Computed values

G0W0@r2SCAN predicts that CaAl2O4 (P21/m) has a computed least direct gap by G0W0 with spin-orbit coupling of 7.84 eV and a computed excess of the least direct gap over the band gap by G0W0 with spin-orbit coupling of 0.09 eV.